molybdenum ditelluride (0001) [P63/mmc] on top of nickel fluoride (100) [P42/mnm] | r2SCAN+rVV10 with HSE06 band edges | valence band offset of the film with respect to the substrate 3.84 eV | conduction band offset of the film with respect to the substrate -0.94 eV
germanium/AlP0.5625Sb0.4375 interface, pseudomorphic on Ge(110) | HSE06 with spin–orbit coupling | valence band offset of the first layer with respect to the second layer 0.740 eV | computed energy gap of the first layer 0.716 eV | computed energy gap of the second layer 1.159 eV
AgMg (110) on bixbyite-type indium oxide (110) | r2SCAN+rVV10 with HSE06 band edges | barrier height Φ_Bn -0.18 eV
P63/mmc Ru(0001) on I4/mcm CoSn2(110) | r2SCAN+rVV10 | work of separation W_sep 3.20 J m-2 | shortest interfacial contact distance 2.62 Å | ΔΦ (film relative to the substrate) 0.69 eV
lead (111) on ceria (111) | r2SCAN+rVV10 (remark: this method failed a lab check: a work of adhesion's change between two substrates) | work of separation W_sep 0.61 J m-2 | W_adh (upper limit 2 × metal surface energy) 0.61 J m-2 | Young–Dupré contact angle 72 degrees
BaMg2P2 (0001) [P-3m1] with a molybdenum dioxide (101) [P42/mnm] overlayer | r2SCAN+rVV10 (remark: this method failed a lab check: work of separation) | work of separation W_sep 1.66 J m-2
RbTbSe2 (10-14) [R-3m] on top of KHoS2 (10-11) [R-3m] | r2SCAN+rVV10 with HSE06 band edges (remark: 4f levels left out) | valence band offset of the film with respect to the substrate 0.59 eV | conduction band offset of the film with respect to the substrate -0.05 eV
AlGaAs2 (001) [P-4m2] [zincblende (100)] on top of zinc selenide (100) [F-43m], coincidence cell 2 | HSE06 (remark: not checked against measurements) | valence band offset of the film with respect to the substrate 0.44 eV | conduction band offset of the film with respect to the substrate -0.14 eV
crystalline W3AlN4 gate electrode on a-HfSiO4, with 4.5 O/nm² at the interface | r2SCAN with HSE06 band edges (remark: a learned potential made the glass; doubtful) | barrier height Φ_Bp 4.239 eV
P63/mmc Ru(10-11) on Pmc21 ScAlN2(110) [wurtzite (10-10)] | r2SCAN+rVV10 with HSE06 band edges (remark: this method failed a lab check: a barrier's change between two metals on one substrate) | barrier height Φ_Bn 2.16 eV | barrier height Φ_Bp 2.05 eV
P63/mmc C(0001) on P63mc PbI2(0001) [4H polytype] | r2SCAN+rVV10 (remark: this method failed a lab check: work of separation) | work of separation W_sep 0.23 J m-2
P-1 HfZrO4(110) [baddeleyite (110)] on Pnma GaO2H(100) | r2SCAN+rVV10 with HSE06 band edges | valence band offset of the film with respect to the substrate 0.93 eV | conduction band offset of the film with respect to the substrate 0.78 eV
copper tantalum sulfide (100) [P-43m] with a lithium hydroxide (001) [P4/nmm] overlayer | r2SCAN+rVV10 | shortest interfacial contact distance 2.18 Å
Bi4Se3 (0001) [R-3m] contact on calcium orthostannate (010) [Pbam] | r2SCAN+rVV10 with HSE06 band edges (remark: this method failed a lab check: a barrier's change between two metals on one substrate) | barrier height Φ_Bn 1.66 eV | barrier height Φ_Bp 2.82 eV
Ba3Rh gate electrode on a-Al2O3 | r²SCAN (remark: a learned potential made the glass) | electrode work function (WF) after interface cleavage 2.284 eV
tantalum pentoxide (100) [C2/c] with an argon (111) [Fm-3m] overlayer | r2SCAN+rVV10 | work of separation W_sep 0.15 J m-2 | shortest interfacial contact distance 3.30 Å | interfacial dipole energy -0.08 eV